DFT results

| crystal | symmetry | theory | optical dielectric constant | n | optical anisotropy Δn | R (below Eg) | clamped-ion polarisability [Å³ per formula unit] |
|---|---|---|---|---|---|---|---|
| Ag1 P2 S6 Sc1 | P3̄1c, No. 163 | DFT-HSE06 | 5.67 | 2.38 | 0.451 | 0.167 | 30.9 |